Computed values

Within DFT (PBEsol), the (010) surface of Mo3WSi8 (space group Immm) (11.8 Å film) is found to have an E$_{vac}$ − E$_F$ of 4.51 eV.

The (100) surface plane of rutile-type silica (thickness t = 8.5 Å) was studied in HSE06@PBE, where its CBM depth below vacuum equals 3.52 eV. When SiO2 (amorphous) is measured, the electron affinity is 0.9 eV (300 K, approximate).

Within DFT (PBEsol), an O-for-N substitution (O$_{N}$) in WVCN (space group No. 160) (with 14.3% oxygen) is found to have an electronic DOS in a window of about ±0.4 eV centered on the Fermi energy of 0.516 states/eV per atom.

Within DFT (PBE), the (11$\bar{2}$0) surface plane of AlAuO$_2$ (space group No. 166) (thickness t = 8.7 Å) is found to have a VBM depth below vacuum of 4.56 eV.

Within DFT (r2SCAN), Mn substituting for Fe in bcc Fe (space group Im-3m) (1 in 32) (remark: doubtful: it includes the strain energy of another functional's geometry) is found to have a substitutional energy of 0.73 eV.

Within DFT (PBEsol), a 2D sheet of ordered Sn$_{0.5}$Ge$_{0.5}$Sb$_2$Te$_4$ (space group No. 8) (1L nanosheet) (remark: doubtful) is found to have a VBM depth below vacuum of 4.42 eV.

Within DFT (PBEsol), W2CoNi (space group Pmmm) is found to have a lattice parameter along the a axis of 2.637 Å, a b of 3.697 Å, a lattice parameter c of 5.274 Å, a ρ of 15.67 g/cm3, an average distance from each atom to its closest neighbor of 2.618 Å and a shortest nearest-neighbor distance of 2.610 Å.

The (11$\bar{2}$0) surface plane of ordered GeS$_{0.5}$Te$_{0.5}$ (space group No. 160) (thickness t = 8.0 Å) was studied in DFT (LDA), where its CBM depth below vacuum equals 4.24 eV.

The (110) surface plane of BN (boron nitride) (space group No. 216) (thickness t = 19.1 Å) was studied in DFT (r2SCAN), where its calculated E$_{gap}$ equals 3.14 eV. As measured, bulk BN (β, F-43m) has a band gap of 6.27 eV (indirect).

A 2D sheet of ordered GaTe$_{0.5}$Se$_{0.5}$ (space group No. 186) (2-layer slab) was studied in r2SCAN+D3(BJ) (remark: doubtful), where its VBM depth below vacuum equals 5.73 eV.

Within DFT (PBEsol), the (110) surface of theta-Al2O3 (space group C2/m) (5.7 Å film) is found to have a CBM depth below vacuum of 3.40 eV. Experiment gives Al2O3 (phase not stated) an electron affinity of 1.92 eV.

The (001) surface plane of MnP-type palladium monosilicide (space group No. 62) (thickness t = 15.2 Å) was studied in DFT (PBEsol), where its E$_{vac}$ − E$_F$ equals 4.68 eV.

The (100) surface plane of BCT-zinc oxide (thickness t = 8.3 Å) was studied in WC, where its CBM depth below vacuum equals 4.09 eV. Experimentally, ZnO (P63mc) has an electron affinity of 4.3 eV.

A (0001) film of Ti (about 12 Å thick, with Al for the outermost Ti) was studied in DFT (PBEsol), where its average distance from each atom to its closest neighbor equals 2.827 Å, its height difference Δz between the highest and lowest atoms equals 9.133 Å and its distance from a substituted site to the nearest host atom in the film equals 2.848 Å.

A P-for-As substitution (P$_{As}$) (next to 3 Ga and 3 Ti) in GaTi$_2$As$_3$ (space group No. 187) (1 out of 12) was studied in DFT (PBEsol), where its substitutional energy equals -0.32 eV.

Within SevenNet-l3i5 (machine-learned potential), SiGe (space group Iba2) is found to have a volume of 20.0 A^3/atom.